Simulation summary

According to r2SCAN+rVV10, initially bare (110)-oriented GaAs after a surface uptake of 6.7 × 10¹⁴ HBr/cm² (1.35 nm² slab cell) (remark: a rebuilt layer, which a real surface needn't reach; from a provisional projection) has a mean ICOHP in the unmodified structure for the back bonds to As that remain intact when surface Ga binds 1 added Br and is lifted of -5.55 eV and an average ICOHP of the intact Ga–As back bonds after modification for a lifted surface Ga atom bonded to 1 added Br of -4.79 eV.